Computed values

With r²SCAN, we obtain for Mn substituting for Cu in Ni2CuIn2 (space group P-3m1) (1 in 6) a ΔE_sub of -0.59 eV.
With r²SCAN, we obtain for a Cu_Zn center in Hg3Zn2Te5 (mercury zinc telluride) (space group #8) (sublattice concentration 1/6) a ΔE_sub of 1.08 eV.